Simulation summary

Task: estimate the DFT (r2SCAN) result for LiTi2Si2 (space group P4/mbm).
Answer: shear modulus 86 GPa and Young's modulus 205 GPa